Computed values

Ca2Cu3TaO6 (#12)
functional: r²SCAN
total magnetic moment per atom: 0.00 μB per atom

PbSm2ZrO7 (P4122)
functional: r²SCAN
remark: 4f moments left out
total magnetic moment per atom: 0.00 μB per atom

Zr3WC4 (#194)
functional: r²SCAN
density: 8.60 g/cm^3
E_coh: 7.71 eV/atom
electronic density of states at the Fermi level N(E_F): 0.06 per eV per atom

CdIn4Sb4Se (R3m)
functional: r²SCAN+rVV10
density: 5.64 g/cm^3
formation energy with respect to competing phases: 18 meV per atom
E_coh: 2.87 eV/atom

Cu3PS4 (#31)
functional: r²SCAN
shear modulus μ: 39 GPa
elastic modulus: 102 GPa

AgAlS2 (112) surface (#115)
functional: r²SCAN+rVV10
surface energy: 0.65 J m⁻²

CrSn4O11 (#2)
functional: r²SCAN+rVV10
K_0: 71 GPa

Ta2Te3 (C2/m)
functional: r²SCAN+rVV10
shear modulus μ: 26 GPa
elastic modulus: 65 GPa

La6WO12 (R-3)
functional: r²SCAN
density: 6.59 g/cm^3
E_coh: 6.96 eV/atom

CaCo2Te3O8Cl2 (P21/c)
functional: r²SCAN+U+rVV10
K_0: 42 GPa

Mg2NiIr5B2 (#127)
functional: r²SCAN
remark: the magnetic order is undecided
maximum local magnetic moment: 0.83 Bohr magnetons
saturation magnetic polarisation J_s: 0.00 T
magnitude of the spin polarization at the Fermi level: 0.00 %
ferromagnetic stabilization energy relative to the lowest competing magnetic order: -1 meV per magnetic atom

scheelite-type ScVO4
functional: r²SCAN
shear modulus μ: 52 GPa
elastic modulus: 143 GPa

MnAlAs2 (P3m1)
functional: r²SCAN
density: 4.61 g/cm^3
E_coh: 3.47 eV/atom
electronic density of states at the Fermi level N(E_F): 0.247 per eV per atom

AcMg3Sb3 (#148)
functional: r²SCAN+rVV10
computed bandgap energy: 1.19 eV

LiAsN2 (#122)
functional: r²SCAN+rVV10
density: 4.24 g/cm^3
formation energy with respect to competing phases: 13 meV per atom
E_coh: 3.86 eV/atom

Ac2MgGeO6 (#36)
functional: HSE
enthalpy of formation: -2.82 eV/atom

K5Pb3CuI12 (#1)
functional: HSEsol
mean atomic volume: 46.1 Å3/atom

Ti21Mo7N30 (#162), rich: N
functional: r²SCAN
surface energy γ of the lowest-energy face in its most stable termination at the nitrogen-rich limit: 1.52 J m⁻²

Ba5BeTa24O66 (#5)
functional: HSE
computed bandgap energy: 4.96 eV

thortveitite-type Zn2V2O7
functional: an optimally tuned hybrid with spin-orbit coupling
computed bandgap energy: 3.91 eV

CsB4O6 (#14)
functional: r²SCAN
mean atomic volume: 13.8 Å3/atom

Cd31RhTe24Se8 (#35)
functional: r²SCAN+rVV10
K_0: 45 GPa

InAl2N3 (#36), C substitutional on N
functional: the study of a defect (r²SCAN+rVV10, against HSE06's band edges)
defect formation energy at mid-gap under the most favorable growth conditions: 3.79 eV

TmLuO2(O2) (#11), (11-1) slab
functional: r²SCAN+rVV10
remark: 4f levels left out
ionization potential (semilocal DFT): 5.96 eV
electron affinity (semilocal DFT): 1.60 eV